Simulation summary

Q: What does r2SCAN+rVV10 give for the reaction HfCp2Cl2 → C10H9Cl2Hf* + H* (by C-H scission; HfCp2Cl2 = dichlorobis(cyclopentadienyl)hafnium) at a full inhibitor layer of butanethiol (bound by BuSH → C4H9S* + ½ H2; 6.1 per nm²), less one molecule per cell, on bare W(110) (1.48 nm² cell) (remark: the inhibitors move aside, over an unknown barrier; the reference layer relaxed to a lower form)?
A: The length of the reacting C–H bond in the transition-state structure is 1.63 angstrom, the length of the reacting H–W bond in the transition-state structure is 1.80 angstrom and the length of the reacting C–W bond in the transition-state structure is 2.50 angstrom.

Q: What does r2SCAN+rVV10 give for the reaction Ta(NtBu)(NMe2)3 → C10H26N4Ta* + H* (by C-H scission; Ta(NtBu)(NMe2)3 = (tert-butylimido)tris(dimethylamido)tantalum) at a full inhibitor layer of aniline (bound by aniline → C6H6N* + ½ H2; 5.4 per nm²), less one molecule per cell, on clean Cu(111) surface (surface cell area 1.48 nm²)?
A: The length of the reacting C–H bond in the transition-state structure is 1.75 angstrom, the length of the reacting H–Cu bond in the transition-state structure is 2.34 angstrom and the length of the reacting C–Cu bond in the transition-state structure is 3.44 angstrom.

Q: What does r2SCAN+rVV10 give for the reaction Ru(tmm)(CO)3 → C7H5O3Ru* + H* (by C-H scission; Ru(tmm)(CO)3 = tricarbonyl(trimethylenemethane)ruthenium) at a full inhibitor layer of FC6H4NH2 (bound by FC6H4NH2 → C6H5NF* + ½ H2; 2.5 per nm²), less one molecule per cell, on clean Ru(0001) surface (surface cell area 1.57 nm²)?
A: The length of the reacting C–H bond in the transition-state structure is 1.54 angstrom, the length of the reacting H–Ru bond in the transition-state structure is 1.63 angstrom and the length of the reacting C–Ru bond in the transition-state structure is 2.08 angstrom.